DFT-r2SCAN gives complex of one oxygen vacancy and 2 chlorine atoms near the a-SiO$_{2}$/a-InGaZnO$_{4}$ interface (1.3 angstroms inside the InGaZnO$_{4}$ (amorphous) from interface 1) (remark: one site in one model; the glass itself may hold the carrier; includes a wider rearrangement of the stack; its depth differs with its charge; the same calculation in HSE06 missed its lab check) a thermodynamic charge-state transition energy (+2/0) measured from the valence band top of amorphous InGaZnO$_{4}$ of 0.71 eV. TASK predicts that Ga-site Mg near the a-Al$_{2}$O$_{3}$/a-InGaZnO$_{4}$ interface (interface 2, depth 0.2 Å into a-InGaZnO$_{4}$, 5 oxygen neighbors) (remark: one site in one model; the glass itself may hold the carrier; involves a charge at which the stack's own anions bond to each other; the same calculation in HSE06 missed its lab check) has a thermodynamic charge-state transition energy (+1/-1) measured from the valence band top of amorphous InGaZnO$_{4}$ of 0.55 eV.